DFT results

compound; symmetry; system; functional; bulk modulus [GPa]
As₂Ga₅In₃P₆; R3m, No. 160; -; PET-OMAD-S (machine-learned potential); 68
PtSi; P6₃/mmc, No. 194; same cell size and shape as PtGe; r2SCAN meta-GGA; 131